Simulation summary

Within PBE0-D3(BJ), the gas-phase reaction BBr3 + H2S → BBr2(SH) + HBr (remark: not checked against measurements; the barrier from the reactants' complex may be much higher) is found to have an activation enthalpy at 298 K (one step, from separated reactants) of 48.4 kJ/mol and an activation entropy at 298 K and 1 bar (one step, from separated reactants) of -142 J/(mol K).
the gas-phase reaction Si(CH3)3(NHSi(CH3)3) + cyclo[OSiH2OSiH2] → Si(CH3)3(NHSiH2OSiH2OSi(CH3)3) (second reactant: a molecular model of a siloxane ring of two Si; surface modeled: silica) was studied in ωB97X-D3(BJ), where its Si-N distance (broken bond, in the product) equals 5.20 Å, its Si-N Mayer bond order (broken bond, in the product) equals 0.00, its Si-O distance (new bond in the product) equals 1.66 Å, its Si-O Mayer bond order (new bond in the product) equals 1.03, its Si-N distance (new bond in the product) equals 1.71 Å and its Si-N Mayer bond order (new bond in the product) equals 1.16.
An O atom (bonded to 2 In and 1 Zn at 1.99 to 2.05 Å) in amorphous indium gallium zinc oxide with an atomic ratio of In:Ga:Zn = 10:1:1 (quenched, defect-free, sample ID 2) was studied in HSE06 on r²SCAN geometries (remark: such values missed their lab check; a learned potential made the glass), where its quadrupole coupling C_Q of ¹⁷O equals 4.85 MHz.
tetragonal P42/nmc HfO2 with Ba substituting 3.12% of the cation sites and charge-compensating vacancies on 1.56% of the O sites (in-plane cell vectors of the polar phase's (111) plane scaled by -1% biaxial strain, own orientation of lowest energy, one special quasi-random Hf31BaO63 cell) was studied in DFT (LDA) (remark: not checked against measurements; the tetragonal cell is distorted, and is tetragonal only on average), where its mean optical permittivity equals 5.18.
the reaction NbCl5(g) + 13/4 SiH2Cl2(g) → NbSi2(s) + 5/4 SiCl4(g) + 13/2 HCl(g) was studied in rev-vdW-DF2 (remark: this method missed its lab check, putting depositions too far uphill), where its electronic reaction energy equals 2.72 eV, its reaction free energy with each gas at 1 bar (200 °C) equals 0.79 eV, its reaction free energy with each gas at 1 bar (300 °C) equals 0.42 eV and its reaction free energy with each gas at 1 bar (400 °C) equals 0.04 eV.
Within DFT-r2SCAN, an O atom (bonded to 3 In and 1 Ga at 1.90 to 2.30 Å) in amorphous In-Ga-Zn oxide (In:Ga:Zn = 4:1:1) (defect-free, quenched sample 4) (remark: such values missed their lab check; a learned potential made the glass) is found to have a quadrupole coupling C_Q of ¹⁷O of 2.02 MHz and a field-gradient asymmetry η of 0.61.
Within r²SCAN on HSE06 geometries, Au on Si's site next to interstitial F in diamond cubic Si (Fd-3m) (charge -1, spin 1/2, about Cs symmetry, nucleus: Si with 4 Si at 2.36 Å, 3.8 Å from the atom with the most spin, mean of 2 alike) (remark: sensitive to the k-mesh) is found to have a net spin on the atom (in its Voronoi cell) of 0.019 electrons.
Within rev-vdW-DF2, the band of the skeletal bend at N bonded to two C and Hf (mixed with the skeletal bend at Hf bonded to five N; the higher in wavenumber of 2 such; 2 modes per cell) at the reacting site after the step N-H* + Hf(NEtMe)4 → N-Hf(NEtMe)3* + HNEtMe on NH2-functionalized (101) face of α-cristobalite SiO2 (4.9 groups/nm²) (cell area 1.6 nm²) (remark: such values missed their lab check in r2SCAN+rVV10; one of several forms of this termination; the product may have lower forms) is found to have a harmonic wavenumber (intensity-weighted mean) of 415 cm-1.
the gas-phase abstraction Ru(PhEt)(chd) + OH → Ru(cyclo[C(CH2CH2)CHCHCHCHCH])(chd) + H2O (PhEt: ethylbenzene, chd: 1,3-cyclohexadiene) was studied in transition-state theory with Eckart tunneling on r²SCAN-D4//ωB97X-D3(BJ) (remark: not checked against measurements; overstated, as the saddle lies below the reactants), where its log10 of the rate constant in cm³ molecule⁻¹ s⁻¹ (100 °C, high-pressure limit) equals -9.9, its log10 of the rate constant in cm³ molecule⁻¹ s⁻¹ (200 °C, high-pressure limit) equals -10.6, its log10 of the rate constant in cm³ molecule⁻¹ s⁻¹ (300 °C, high-pressure limit) equals -11.0 and its log10 of the rate constant in cm³ molecule⁻¹ s⁻¹ (400 °C, high-pressure limit) equals -11.3.
A vacancy on the arsenic sublattice (V_As) in zincblende boron arsenide (ground-state configuration in each charge state) was studied in DD-r²SCAN (remark: the same atoms are lower as another defect; the spin is unsure; not checked against measurements), where its transition level above valence band (0/-1) equals 0.96 eV, its pressure coefficient of the transition level's height above the valence band (0/-1) equals -2 meV/GPa and its pressure coefficient of the transition level's depth below the conduction band (0/-1) equals -4 meV/GPa.
Within DFT-r2SCAN, an O atom (bonded to 3 Ga; 3.38 Å from the defect) at an O vacancy holding one H (charge -1; as H on metal; the missing O was bonded to 3 Ga; nearest metals Ga at 1.6 Å, Ga at 1.8 Å, Ga at 2.1 Å, Ga at 3.4 Å and Ga at 3.4 Å) in amorphous Ga-Zn oxide (Ga:Zn = 5:1) (remark: such values missed their lab check; a learned potential made the glass; metals trap two of the electrons, and in HSE06 such forms are almost never as stable as charge +1) is found to have a quadrupole coupling C_Q of ¹⁷O of 5.76 MHz and a field-gradient asymmetry η of 0.41.
Within DFT-HSE06, O vacancy with added N near the amorphous SiO2/amorphous InGaZnO4 interface (model 2) (1.7 Å into the a-SiO2 from interface 1) (remark: one site in one model; this method missed its lab check) is found to have a transition level above valence band of amorphous InGaZnO4 (+2/+1) of 0.96 eV, a transition level above valence band of amorphous InGaZnO4 (+1/0) of 1.45 eV and a transition level above valence band of amorphous InGaZnO4 (0/-1) of 2.48 eV.